Calculated properties

Compound, Space group, Method, States at the Fermi level [per eV per atom]
ZrPS, Immm, r²SCAN, 0.17
Pd5SnSe, P4/mmm, r²SCAN, 0.67
Gd5Ru2, C2/c, r²SCAN, 0.74
CrRh2Cu, P4/mmm, r²SCAN, 0.81
CaMg2, Fd-3m, r²SCAN, 0.60
Ag6AlF8, P-3m1, r²SCAN, 0.093
Ca2Ru2SnSi, P4mm, r²SCAN, 0.34
CaAg2Au10, Fmmm, r²SCAN, 0.24
CrAu8Zn2, C2/m, r²SCAN, 0.30
Ni2Zn, P-3m1, r²SCAN, 0.45
antiperovskite Tb3AlC, -, r²SCAN, 0.15
Ba3Pd7Pt2, R-3m, r²SCAN, 0.67
LiSc2Ir, Fm-3m, r²SCAN, 0.59
FeGa2TeO8, Cmmm, r²SCAN+U, 0.19
InTiSe2, P-6m2, r²SCAN, 0.51
GdCuSn, P63mc, r²SCAN, 0.11
Ce2AsTe3, P-4m2, r²SCAN+rVV10, 0.31
RuRhPt2, R3m, r²SCAN, 1.15
Co3Pd5, Cmmm, r²SCAN, 0.65
Ca3Cu2Ga2, Pbcm, r²SCAN, 0.47
Ca2AgIn5, I4/mmm, r²SCAN, 0.46
Chevrel-phase Mo3S4, -, r²SCAN, 0.58
Ag3Au6Ge, P21/m, r²SCAN, 0.30
ThHfCo2H6, R-3m, r²SCAN, 0.067
Co12Zn2P7, P-6, r²SCAN, 0.36
Sc5Te4, I4/m, r²SCAN+rVV10, 0.69
NbPtZn, Immm, r²SCAN, 0.34
Ca8MgPt2, C2/m, r²SCAN, 0.78
LaFe2Al2B, P4/mmm, r²SCAN, 0.37
ZnGa2Al, P4/mmm, r²SCAN, 0.34
Ti3Rh4Cu, R-3m, r²SCAN, 0.64
Ba2PtBiN, P4/mmm, r²SCAN+rVV10, 0.26